DFT (LDA) gives KNbO3 perovskite ((110) film at -2% biaxial strain, space group Amm2) (remark: not checked against measurements) a strain energy relative to the stress-free cell of 47.6 meV per formula unit and a mean in-plane stress (positive if tensile) of -6.8 GPa.